optB88-vdW//rev-vdW-DF2 gives the reaction CHCHCH* → C2H2* + CH* on Si-terminated CoSi2(111) (remark: not checked against measurements) a surface reaction energy ΔE, each adsorbate in its own cell of 0.77 eV.
r2SCAN predicts that a Mo(i) center in indium nitride (remark: the guest may have taken a host atom's site) has a d_min(Mo–N), q = +6 of 1.85 angstrom.
r2SCAN+rVV10 gives one Cu atom on a free-standing 1H-WS2 monolayer with an S tetravacancy, two adjacent sites vacant in both the top and bottom faces (at its final position after adsorption) a Bader charge of Cu of 0.10 e, a Hirshfeld-partitioned spin magnetization on Cu of 0.06 μ_B, a total magnetisation of 1 μ_B and a nearest-neighbour Cu–W distance of 2.56 angstrom.
r2SCAN on r2SCAN+rVV10 geometries predicts that a C atom (in C5CrO5; bonded to O and Cr; one of 4 alike) of reacted Cr(CO)6 (split into C5CrO5 (on Al and Ni) and CO (on Ni)) on clean NiAl(110) surface (1.08 nm⁻² coverage) (remark: other products may be lower) has a C Bader charge (ground state) of 0.95 e, a Bader atomic charge q(C) in the core-hole final state, hole charge counted of 0.31 e, a Bader electrons gained by the adsorbate upon core-hole creation (overestimates the charge transfer) of 0.89 and an initial-state C 1s CLS range over like atoms (max − min) of 0.42 eV.
HSE06 ΔSCF on r2SCAN+rVV10 geometries gives a C atom (bonded to H, C and N; 0.5 Å below the adsorbate-free surface's top heavy atom) of intact adsorbed imidazole on amorphous HfO2 with 6.7 OH per nm² (coverage 0.84 per nm²) (remark: not checked against measurements; one small patch, and a learned potential made the glass) a core-level C 1s binding-energy shift (relative to C bonded to H, C and N in gaseous imidazole, 1.37 and 1.37 Å from its heavy neighbours) of -0.72 eV.
transition-state theory on HSE06-D3(BJ)//r2SCAN+rVV10 gives the reaction [CH3O3S]* + HfCp(NMe2)3 → NMe2* + [CH3O3S]Hf(C5H5)(NMe2)2 (HfCp(NMe2)3 = (cyclopentadienyl)tris(dimethylamido)hafnium) at a full inhibitor layer of methanesulfonic acid (bound by MeSO3H + OH* → CH3SO3* + H2O; 3.4 per nm²) on amorphous SiO2 with 4.1 OH per nm² (1.45 nm² cell, gas at 10 Pa) (remark: not checked against measurements; an unconfirmed saddle; one patch of a glass that a learned potential made; the slab has a lower form; with estimated vibrations) an Arrhenius activation energy of the reaction from the adsorbed state at 250 °C of 1.53 eV, a log10[k(250 °C)/s⁻¹] for the adsorbed precursor state reacting of -4.5, a common logarithm of the rate coefficient for the reverse process (per second) at 250 °C of -6.8 and a log10 of the probability of reaction per gas-surface collision at 250 °C of -16.6.
a collision-limit estimate on ωB97M(2)//PBE0-D3(BJ) predicts that the gas-phase reaction Ge(dmp)2 → Ge(dmp) + dmp (dmp: 3-dimethylaminopropyl) (remark: not checked against measurements) has a maximum possible log10 k∞ at 200 °C, k∞ in s⁻¹ of -9.9, a maximum possible log10 k∞ at 300 °C, k∞ in s⁻¹ of -4.4 and a maximum possible log10 k∞ at 400 °C, k∞ in s⁻¹ of -0.5.
r2SCAN predicts that cleavage along the (110) plane of lead sulfide [Fm-3m] (cleaved between atomic layers 2.11 Å apart, each surface terminated by both Pb and S) has an areal density of broken bonds of 15.8 per nm² and a longitudinal elastic constant normal to the plane of 98 GPa.
rev-vdW-DF2 predicts that adsorbed (CH3)3CN on the (321) surface of molybdenum (lateral cell area: 1.67 nm²) has a Φ(θ = 4.2 nm⁻²) of 3.28 eV and a mean Bader charge per adsorbate at 4.2 per nm² of -0.92 e.
scalar-relativistic r2SCAN predicts that the Sr–La pair (neutral atoms, isolated) (lowest electronic state found, positive when La carries the partial positive charge) has a dipole moment at a separation of 0.8 Å of -0.15 D, a dipole moment at a separation of 0.9 Å of 1.92 D, a dipole moment at a separation of 1 Å of 2.74 D, a dipole moment at a separation of 1.1 Å of 3.22 D, a dipole moment at a separation of 1.2 Å of 2.16 D and a dipole moment at a separation of 1.3 Å of 0.62 D.
HSE06 predicts that Zr(i) diffusion in 4H-silicon carbide (path: the lowest for long-range travel within one plane, charge 0) (remark: a change of spin could lower the barrier; not checked against measurements) has a migration energy ΔE_m of 2.02 eV and a pressure derivative of the migration barrier, dE_m/dP of 0.4 Å^3.
PBEsol ΔSCF on r2SCAN+rVV10 geometries gives an N atom (bonded to 2 C and Sn, and to Ru of the surface; one of 2 alike) of intact adsorbed Sn(NMe2)4 on bare Ru(0001) (coverage 0.99 per nm²) (remark: not checked against measurements; partly dissociated, with a bond stretched by over 18%; at best metastable, as a reacted form is lower) a ΔBE(N 1s) relative to N bound to 2 C and Sn in TDMASn vapor after adding the pre-adsorption work function φ of -0.56 eV.
scalar-relativistic PBE0 predicts that the W–Au pair (neutral atoms, isolated) (lowest-energy state found, zero impact parameter, as a function of c.m. collision energy) (remark: not checked against measurements; lacks spin-orbit coupling, which matters here) has a r_min(E = 1 eV) of 1.989 angstrom, a r_min(E = 3 eV) of 1.900 angstrom, a r_min(E = 10 eV) of 1.725 angstrom, a r_min(E = 30 eV) of 1.506 angstrom, a r_min(E = 100 eV) of 1.241 angstrom and a r_min(E = 300 eV) of 1.008 angstrom.
r2SCAN+rVV10 predicts that Sb4/W(110) (minimum-energy piled-up or vertical arrangement) has a closest Sb···Sb contact within the cluster of 2.62 angstrom, a shortest adsorbate–W(surface) distance of 2.71 angstrom, a Σq_Bader over the cluster atoms of -0.65 e, a sum of the Hirshfeld spin moments of the cluster atoms of 0.0 μ_B and a binding energy of the cluster to the surface, relative to the free cluster in the same frozen geometry (positive if bound) of 7.96 eV.
PW6B95-D3(BJ)//ωB97X-D3(BJ) predicts that the gas-phase reaction SiCl3(CH2CH2CH3) + Si(OOH)(OSiH3)3 → Si(OSiH3)3(OOSiCl2(CH2CH2CH3)) + HCl (second reactant: a molecular model of a hydroperoxide; surface modeled: silica) (remark: not checked against measurements) has a H(TS) − H(separated reactants) at 298 K on the singlet (S = 0) surface of 79.0 kJ/mol.
scalar-relativistic r2SCAN predicts that an isolated pair of neutral Br and Xe atoms (lowest electronic state found, head-on collision, by centre-of-mass energy) (remark: not checked against measurements) has a r_min(E = 1 eV) of 2.447 angstrom, a r_min(E = 3 eV) of 2.205 angstrom, a r_min(E = 10 eV) of 1.888 angstrom, a r_min(E = 30 eV) of 1.573 angstrom, a r_min(E = 100 eV) of 1.237 angstrom and a r_min(E = 300 eV) of 0.946 angstrom.